crystal, system, theory, remark, ¹⁷O quadrupole coupling constant (C_Q) [MHz]
amorphous InGaZnO4, "O atom (bonded to 1 In and 2 Ga at 1.85 to 2.09 Å), defect-free, quenched sample 7", LAK on r2SCAN geometries, such values missed their lab check; a learned potential made the glass, 6.72
"indium zinc oxide (amorphous, 2 In per 1 Zn)", "O atom (bonded to 3 In and 1 Zn; 2.73 Å from the defect) at an O vacancy holding one H (charge +1; as H on metal; the missing O was bonded to 3 In and 1 Zn; nearest metals Zn at 1.8 Å, In at 2.1 Å, In at 2.3 Å, In at 2.6 Å and In at 3.4 Å)", LAK on r2SCAN geometries, such values missed their lab check; a learned potential made the glass, -1.49